{"compound": "BeZn3S4", "space_group": "I-42m, No. 121", "system": "(100) facet, 13.1 Å slab", "method": "LDA", "electron affinity [eV]": 5.3}
{"compound": "CuAl2Se3I", "space_group": "Cm, No. 8", "system": "(010) facet, 9.7 Å slab", "method": "r2SCAN+D3(BJ)-ATM", "electron affinity [eV]": 4.1}
{"compound": "Cr2O3 (chromic oxide)", "space_group": "Immm, No. 71", "system": "(010) facet, 3.9 Å slab", "lab value": "Cr2O3 (R-3c): electron affinity = 3.93 eV", "method": "PBEsol+U", "remark": "not the ground state", "electron affinity [eV]": 3.9}
{"compound": "CsIF6 (cesium hexafluoroiodate(V))", "space_group": "R-3, No. 148", "system": "(11-20) facet, 4.1 Å slab", "method": "PBEsol", "electron affinity [eV]": 3.4}
{"compound": "CaBi2S4", "space_group": "R-3m, No. 166", "system": "freestanding sheet, 1-layer slab", "method": "vdW-DF2", "electron affinity [eV]": 5.4}
{"compound": "ZrSn4S10", "system": "P(S) defect (site 2 of 5) in a sheet, 1-in-20 replacement", "method": "r2SCAN", "remark": "doubtful", "electron affinity [eV]": 6.0}
{"compound": "Pt2SSe3", "space_group": "P21/m", "system": "sheet, 2 layers", "method": "LDA", "electron affinity [eV]": 4.9}
{"compound": "HfTiS2Se2", "space_group": "Pm, No. 6", "system": "freestanding sheet, 1-layer slab", "method": "PBEsol", "electron affinity [eV]": 5.5}
{"compound": "Pb2GeBr6", "space_group": "P-31m, No. 162", "system": "freestanding sheet, 2 ML", "method": "SG4", "electron affinity [eV]": 4.0}
{"compound": "GaAl3P2As2", "space_group": "P3m1", "system": "(11-20) surface, 5.9 Å film", "method": "r2SCAN", "electron affinity [eV]": 4.4}
{"compound": "Pb5CdS6", "space_group": "C2/m, No. 12", "system": "(010) facet, 12.3 Å slab", "method": "PBEsol", "electron affinity [eV]": 3.5}
{"compound": "Mg2CdO3", "space_group": "Cc, No. 9", "system": "(010) facet, 5.0 Å slab", "method": "r2SCAN", "electron affinity [eV]": 3.2}
{"compound": "CaSn2S3", "space_group": "I4/mmm, No. 139", "system": "(110) facet, 8.6 Å slab", "method": "r2SCAN", "electron affinity [eV]": 3.1}
{"compound": "SrCuO6I", "space_group": "P312, No. 149", "system": "(11-20) facet, 10.3 Å slab", "method": "r2SCAN", "electron affinity [eV]": 5.7}
{"compound": "ordered Na0.5Li0.5O", "space_group": "P6_3/mmc, No. 194", "system": "(11-20) facet, 6.6 Å slab", "method": "PBEsol", "electron affinity [eV]": 1.8}
{"compound": "NdTlS2", "space_group": "R-3m, No. 166", "system": "(11-20) facet, 4.1 Å slab", "method": "PBEsol+SOC", "electron affinity [eV]": 4.2}